Calculations on cubic ordered MgZn0.25Cd0.75Ga in P-43m, no. 215 with HSE06 (remark: without LO-TO splitting) yield a highest-frequency Γ mode without LO–TO splitting of 234 cm^-1.

With GGA-PBEsol, we obtain for tetragonal Ru3Al2Si in P4/mmm, no. 123 (remark: without LO-TO splitting) a highest-frequency Γ mode without LO–TO splitting of 370 cm^-1.

With MACE-MPA-0 (machine-learned potential), we obtain for TiNi2Pb in Fm-3m (on the lattice of TiNi2Sn) (remark: without LO-TO splitting) a highest-frequency Γ mode without LO–TO splitting of 180 cm^-1.

With LDA, we obtain for trigonal AlSiCN in P3m1, no. 156 (biaxial ε∥ = -1.2%, (0001) plane) (remark: without LO-TO splitting) a highest-frequency Γ mode without LO–TO splitting of 832 cm^-1.

With PET-OMat-S (machine-learned potential), we obtain for rhombohedral RuCuBi2O6 in R3, no. 146 (under 2 GPa) (remark: not the ground state; without LO-TO splitting) a highest-frequency Γ mode without LO–TO splitting of 576 cm^-1.

Calculations on trigonal Li2CaO2 in P-3m1, no. 164 with GGA-PBEsol (remark: without LO-TO splitting) yield a highest-frequency Γ mode without LO–TO splitting of 551 cm^-1.

Calculations on Hf2SnSe6 in P-3m1 (+1.5% biaxial strain in the (0001) plane) with r²SCAN+D3(BJ) (remark: without LO-TO splitting) yield a highest-frequency Γ mode without LO–TO splitting of 258 cm^-1.

With r²SCAN+D3(BJ), we obtain for rhombohedral Sn3S3Se2Te in R3, no. 146 (remark: without LO-TO splitting) a highest-frequency Γ mode without LO–TO splitting of 308 cm^-1.

Calculations on D022 VNi3 in I4/mmm, no. 139 (ε_[001] = +1.6%, uniaxial) with r²SCAN (remark: without LO-TO splitting) yield a highest-frequency Γ mode without LO–TO splitting of 282 cm^-1.

With MACE-MPA-0 (machine-learned potential), we obtain for tetragonal ordered Mg0.5Zn0.5Hf0.25Zr1.75 in I4mm, no. 107 (ε_[001] = +3%, uniaxial) (remark: without LO-TO splitting) a highest-frequency Γ mode without LO–TO splitting of 229 cm^-1.

With rVV10, we obtain for monoclinic CaGe3S4 in Pm, no. 6 (biaxial ε∥ = +1.2%, (010) plane) (remark: without LO-TO splitting) a highest-frequency Γ mode without LO–TO splitting of 261 cm^-1.

With MACE-MPA-0 (machine-learned potential), we obtain for rhombohedral V4Cr in R-3m, no. 166 ([11-20]–[0001] shear strain: +0.75%) (remark: without LO-TO splitting) a highest-frequency Γ mode without LO–TO splitting of 293 cm^-1.